DFT results

compound  case  method  remark  common logarithm of the net per-site reaction rate in s⁻¹ at 150 °C, competition from other reactions ignored  common logarithm of the net per-site reaction rate in s⁻¹ at 250 °C, competition from other reactions ignored  common logarithm of the net per-site reaction rate in s⁻¹ at 350 °C, competition from other reactions ignored
a-HfO2 slab with 6.7 surface OH per nm²  reaction O-H* + ZnEt2 → O-ZnEt* + C2H6 (ZnEt2 = diethylzinc) at a full inhibitor layer of (dimethylamino)trimethylsilane (bound by SiMe3(NMe2) + H* → SiC3H9* + C2H7N; 2.5 per nm²), surface cell area 1.19 nm², p = 10 Pa  transition-state theory on rev-vdW-DF2//r2SCAN+rVV10  not checked against measurements; one patch of a glass that a learned potential made; with estimated vibrations  -4.6  -4.1  -3.7